DFT results

m-HfO2 (001) slab in vacuum (P21/c, 6 cation layers), with 1 × (O added as a peroxide) on each face per 26 Å² cell by one-shot HSE06 on r2SCAN+rVV10 orbitals and geometries (remark: not checked against measurements; the k-mesh can miss a band edge) -> χ (bulk CBM, two-surface average) 2.89 eV